Simulation summary

We ran r2SCAN meta-GGA on tetragonal Ba2Mn3Sb2O2 (space group I4/mmm, #139) and found that its ⟨V_Bader⟩(Ba) is 24.6 Å3, its ⟨V_Bader⟩(Mn) is 14.8 Å3, its ⟨V_Bader⟩(Sb) is 37.2 Å3 and its ⟨V_Bader⟩(O) is 14.7 Å3.